First-principles data

Q: What does r²SCAN give for Y₃RhAu₂In₃ (P6̄2m)?
A: The lightness (L*) is 77, the a* is -1, the CIE b* is 6 and the metric chroma C*ab is 6.

Q: What does r²SCAN give for BaAt₂·2H₂O (C2/c)?
A: The formation energy from the elements is -1.33 eV atom⁻¹.